hexagonal elemental ruthenium (Ru) [P6₃/mmc], Ti replacing Ru at the 1/3⟨11-20⟩(0001) edge dislocation, b = 1/3⟨11-20⟩, ξ ∥ ⟨1-100⟩, gliding on (0001), periodic images of the defect 9.3 Å apart along the line by r²SCAN on PBEsol geometries (remark: this method missed its lab check in other metals) → binding energy to the dislocation (positive = attractive) 1.21 eV
cubic indium monophosphide (InP) [F4̄3m], H interstitial at the P-core 90° Shockley partial dislocation, Burgers vector 1/6⟨112⟩, line along ⟨110⟩, glide plane (111), core structure: glide set, with the double-period reconstruction, one defect per 16.7 Å of line by HSE06 on r²SCAN geometries (remark: the same calculation in r2SCAN missed its lab check in Si; includes the potential of a charged line, which depends on the cell) → binding energy to the dislocation (positive = attractive) for a mid-gap Fermi level, charge state -1 at the core and +1 in the bulk 0.54 eV, defect–dislocation binding energy for q = +1, positive for attraction 0.31 eV, defect–dislocation binding energy for q = -1, positive for attraction 1.84 eV
Ge [Fd-3m], Cu on Ge's site at the 30° Shockley partial, Burgers vector 1/6⟨112⟩, line along ⟨110⟩, glide plane (111), core structure: glide set, with its core atoms paired along the line, one defect per 16.1 Å of line by r2SCAN meta-GGA (remark: this method missed its lab check in Si) → binding energy to the dislocation (positive = attractive) at a Fermi level 0.09 eV above the VBM 0.99 eV, binding energy to the dislocation (positive = attractive) at a Fermi level 0.23 eV above the VBM 0.99 eV
cubic molybdenum (Mo) [Im3̄m], Hf_Mo at a ⟨100⟩-type edge dislocation, Burgers vector b = ⟨100⟩, ξ = ⟨011⟩, glide on (011), linear defect density of 1 per 8.9 Å by r²SCAN on PBEsol geometries (remark: this method missed its lab check in other metals) → binding energy to the dislocation (positive = attractive) 0.93 eV
hexagonal carborundum (SiC) [P6₃mc], substitutional V on the Si site at the Si-core 90° Shockley partial in the basal plane, 4H polytype, Burgers vector 1/3⟨1-100⟩, line along ⟨11-20⟩, glide plane (0001), core structure: glide set, with the double-period reconstruction, one defect per 12.3 Å of line by r2SCAN meta-GGA (remark: this method missed its lab check in Si) → defect–dislocation binding energy for q = 0, positive for attraction 0.90 eV, defect–dislocation binding energy for q = +1, positive for attraction 0.52 eV, defect–dislocation binding energy for q = -1, positive for attraction 1.07 eV
hexagonal aluminium nitride (AlN) [P6₃mc], substitutional Mg on the Al site at a pure-edge threading dislocation (b = a), Burgers vector 1/3⟨11-20⟩, line along [0001], glide plane (1-100), core structure: 4 ring, one defect per 10.0 Å of line by HSE06 on r²SCAN geometries (remark: the same calculation in r2SCAN missed its lab check in Si; the clean core has a lower form, which was corrected for) → defect–dislocation binding energy for q = -1, positive for attraction 1.57 eV, defect–dislocation binding energy for q = 0, positive for attraction 2.22 eV
Si [Fd-3m], Sn on Si's site at the Lomer edge dislocation, Burgers vector 1/2⟨110⟩, line along ⟨110⟩, glide plane (001), core structure: 5/7 ring, one defect per 15.4 Å of line by dielectric-dependent r²SCAN hybrid on r²SCAN geometries (remark: the same calculation in r2SCAN missed its lab check; the crystal between the cell's cores is strongly sheared) → defect–dislocation binding energy for q = 0, positive for attraction 1.00 eV
Cu [Fm-3m], Au on Cu's site at the 1/2⟨110⟩ edge dislocation, Burgers vector 1/2⟨110⟩, line along ⟨112⟩, glide plane (111), one defect per 8.7 Å of line by GGA-PBEsol (remark: the same calculation in r2SCAN missed its lab check) → binding energy to the dislocation (positive = attractive) 0.27 eV
cubic wolfram (W) [Im3̄m], substitutional Ni on the W site at the 1/2⟨111⟩ edge dislocation, 1/2⟨111⟩(110) slip system, dislocation line along ⟨112⟩, one defect every 7.7 Å along the dislocation by r²SCAN on PBEsol geometries (remark: this method missed its lab check) → binding energy to the dislocation (positive = attractive) 1.96 eV
cubic gallium monoarsenide (GaAs) [F4̄3m], C_Ga substitutional defect at a 90° Shockley partial with As core, Burgers vector 1/6⟨112⟩, line along ⟨110⟩, glide plane (111), core structure: glide set, with the double-period reconstruction, one defect per 16.0 Å of line by r2SCAN meta-GGA (remark: this method missed its lab check in Si; the core shifts or is rebuilt, so it depends on the defects' spacing; includes the potential of a charged line, which depends on the cell) → binding energy to the dislocation (positive = attractive) for a mid-gap Fermi level, charge state -1 at the core and +1 in the bulk 0.87 eV, defect–dislocation binding energy for q = +1, positive for attraction 0.42 eV, defect–dislocation binding energy for q = -1, positive for attraction 1.77 eV
cubic elemental rhodium (Rh) [Fm3̄m], H on an interstitial site at the 90° (edge) 1/2⟨110⟩ dislocation, 1/2⟨110⟩(111) slip system, dislocation line along ⟨112⟩, one defect every 9.3 Å along the dislocation by GGA-PBEsol (remark: the same calculation in r2SCAN missed its lab check in other metals) → binding energy to the dislocation (positive = attractive) 0.24 eV
cubic aluminium (Al) [Fm3̄m], Al-site Ag impurity at the 60° dislocation (b = 1/2⟨110⟩), 1/2⟨110⟩(111) slip system, dislocation line along ⟨110⟩, one defect every 8.5 Å along the dislocation by GGA-PBEsol (remark: the same calculation in r2SCAN missed its lab check) → binding energy to the dislocation (positive = attractive) 0.05 eV
ZnO [P63mc], N on O's site at the threading screw (c-type) dislocation, Burgers vector [0001], line along [0001], lowest core structure found, one defect per 10.4 Å of line by HSE06 on r²SCAN geometries (remark: the same calculation in r2SCAN missed its lab check in Si) → binding energy to the dislocation (positive = attractive) for a mid-gap Fermi level, charge state +2 at the core and 0 in the bulk 1.90 eV, defect–dislocation binding energy for q = +1, positive for attraction 3.05 eV, defect–dislocation binding energy for q = -1, positive for attraction 0.61 eV
Ir [Fm-3m], interstitial Ir at the 1/2⟨110⟩ edge dislocation, Burgers vector 1/2⟨110⟩, line along ⟨112⟩, glide plane (111), one defect per 9.4 Å of line by RPBE on PBEsol geometries (remark: the same calculation in r2SCAN missed its lab check in other metals; may not be converged with the cell's size) → binding energy to the dislocation (positive = attractive) 7.59 eV
GaN [P63mc], interstitial Mg at the threading mixed (a+c) dislocation, Burgers vector 1/3⟨11-23⟩, line along [0001], glide plane (1-100), lowest core structure found, one defect per 10.4 Å of line by r2SCAN meta-GGA (remark: this method missed its lab check in Si; the core shifts or is rebuilt, so it depends on the defects' spacing; may not be converged with the cell's size; the clean core glided as it trapped holes) → binding energy to the dislocation (positive = attractive) at a Fermi level 0.5 eV above the VBM 3.49 eV, binding energy to the dislocation (positive = attractive) at a Fermi level 1.99 eV above the VBM 5.65 eV
hexagonal cobalt metal (Co) [P6₃/mmc], Ni replacing Co at the 1/3⟨11-20⟩(0001) edge dislocation, b = 1/3⟨11-20⟩, ξ ∥ ⟨1-100⟩, gliding on (0001), periodic images of the defect 8.7 Å apart along the line by r²SCAN on RPBE geometries (remark: this method missed its lab check in other metals; only the best place tried, as it's hardly bound or is repelled; this method wrongly puts fcc cobalt below hcp) → binding energy to the dislocation (positive = attractive) -0.01 eV
cubic gallium monophosphide (GaP) [F4̄3m], Zn_Ga at the Ga core of the 90° Shockley partial dislocation, Burgers vector 1/6⟨112⟩, line along ⟨110⟩, glide plane (111), core structure: glide set, with the double-period reconstruction, one defect per 15.4 Å of line by dielectric-dependent r²SCAN hybrid on r²SCAN geometries (remark: the same calculation in r2SCAN missed its lab check in Si; only the best place tried, as it's hardly bound or is repelled; includes the potential of a charged line, which depends on the cell) → binding energy to the dislocation (positive = attractive) for a mid-gap Fermi level, charge state +1 at the core and -1 in the bulk 0.01 eV